Computed values

Within r²SCAN, Sn substituting for Ga in CdInGaSe4 in I-4 (1 in 5) (remark: doubtful: it includes the strain energy of another functional's geometry) is found to have a substitution energy of 1.58 eV.